When Fe on Si's site in 4H-SiC (P63mc) (4H polytype, hexagonal (h) Si site, charge +1, 1 unpaired electron, no free-carrier scattering, averaged over directions) is calculated with r2SCAN + T-matrix and Boltzmann transport (remark: this method missed its lab check on dopants that give free carriers; the defect's scattering is probably a little low; leaves out scattering by the defect's spin or reorientation), the lattice thermal conductivity at 300 K (1e17 defects/cm³) is 428 W/(m K), the lattice thermal conductivity at 300 K (1e18 defects/cm³) is 421 W/(m K), the lattice thermal conductivity at 300 K (1e19 defects/cm³) is 371 W/(m K), the lattice thermal conductivity at 300 K (1e20 defects/cm³) is 234 W/(m K) and the lattice thermal conductivity at 300 K (1e21 defects/cm³) is 110 W/(m K).